Computed values

At the r2SCAN+U with independent particles and r2SCAN+U's gap, where absorption reaches 1 per μm level, RhVO4 (rhodium vanadate) (C2/m) (remark: by direct transitions alone, 0.14 eV above the indirect gap) shows an absorption onset (α = 1 μm⁻¹) of 1.47 eV.

At the r2SCAN with independent particles and HSE06's gap, where absorption reaches 1 per μm level, Ge3Hf4O16Rb4 (P1) (gap: HSE06, wavelength: 420, thickness: 500) shows an absorption onset (α = 1 μm⁻¹) of 4.72 eV.

At the r2SCAN+rVV10 with independent particles and HSE06's gap, where absorption reaches 1 per μm level, Ga2S3Sn (P3m1) (remark: by direct transitions alone, 0.76 eV above the indirect gap) shows an absorption onset (α = 1 μm⁻¹) of 2.71 eV.

At the r2SCAN with independent particles and HSE06's gap, where absorption reaches 1 per μm level, GeSe2 (germanium diselenide) (P42/nmc) (remark: by direct transitions alone, 0.20 eV above the indirect gap) shows an absorption onset (α = 1 μm⁻¹) of 1.28 eV.

According to r2SCAN with independent particles and HSE06's gap, where absorption reaches 1 per μm, LaO5Tc (P4/nmm) (remark: by direct transitions alone, 0.12 eV above the indirect gap) has an absorption onset (α = 1 μm⁻¹) of 3.22 eV.

According to r2SCAN with independent particles and HSE06's gap, where absorption reaches 1 per μm, N6Y2Zr3 (C2/m) (remark: by direct transitions alone, 0.62 eV above the indirect gap) has an absorption onset (α = 1 μm⁻¹) of 2.12 eV.

According to r2SCAN+rVV10 with independent particles and HSE06's gap, where absorption reaches 1 per μm, Ag2In2STe3 (C2) has an absorption onset (α = 1 μm⁻¹) of 1.18 eV.

At the r2SCAN+rVV10 with independent particles and HSE06's gap, where absorption reaches 1 per μm level, Al2MnSb2Te (P3m1) (gap: HSE06, wavelength: 248, thickness: 500) (remark: by direct transitions alone, 0.28 eV above the indirect gap) shows an absorption onset (α = 1 μm⁻¹) of 2.15 eV.

According to r2SCAN+rVV10 with independent particles and HSE06's gap, where absorption reaches 1 per μm, InAlTe2 (R3m) (remark: by direct transitions alone, 0.99 eV above the indirect gap) has an absorption onset (α = 1 μm⁻¹) of 2.24 eV.

At the r2SCAN+rVV10 with independent particles and HSE06's gap, where absorption reaches 1 per μm level, Li2BaSnS4 (I-42m) (remark: 0.53 eV above the gap) shows an absorption onset (α = 1 μm⁻¹) of 4.11 eV.

According to an independent-particle absorption spectrum (r2SCAN, shifted to HSE06's gap), HfS8Sn6 (Fm-3m) has an absorption onset (α = 1 μm⁻¹) of 0.78 eV, an IPA birefringence Δn(0) in the static limit of 0.000, a difference in optical absorption threshold between polarizations of 0.00 eV, a static refractive index in the independent-particle approximation of 4.06, an ion-clamped dielectric constant within the independent-particle approximation (IPA) of 16.45 and a photovoltaic efficiency limit for an absorber thickness of 100 nm of 13.9 %.

According to r2SCAN with independent particles and HSE06's gap, where absorption reaches 1 per μm, Al2AuLiMgO5 (P21/m) (remark: 0.62 eV above the gap) has an absorption onset (α = 1 μm⁻¹) of 3.13 eV.